## the reaction Hf(CpH)(NH2)* → Hf(CpH)* + NH2* on Hf/N-terminated HfN(100)
r2SCAN+rVV10//rev-vdW-DF2 results
remark: the same calculation in rev-vdW-DF2 missed its lab check
activation energy (E_a) relative to the adsorbed reactant state: 1.30 eV